Computed values

Task: estimate the rev-vdW-DF2 result for the reaction CH3C(C)C(CH2)CH3* → CH3C(C)C(CH)CH3* + H* on Ru(0001).
Answer: d(C–H) at the transition state for the bond being cleaved 1.49 angstrom, abs(ν_imag) at the TS, rigid slab 789 cm^-1, net Bader charge on the adsorbate in the activated complex -0.77 e and change in forward activation energy on including zero-point energy -0.12 eV